{"compound": "GeSc4Te7", "space_group": "P-3m1, no. 164", "method": "LDA (VWN)", "mean electron effective mass [m_e]": 0.60}